DFT results

According to PW91, bismuth on the germanium site (Bi_Ge) (site 4 of 6) in trigonal SnGe6Pb in P3m1, no. 156 (site fraction 1/24) has a density of states within about 0.4 eV of the Fermi level of 0.182 states/eV per atom. According to PBE+D3(BJ), chlorine on the selenium site (Cl_Se) (next to 3 W) in hexagonal NbWSe4 in P-6m2, no. 187 (with 2.78% chlorine) has a density of states within about 0.4 eV of the Fermi level of 0.355 states/eV per atom.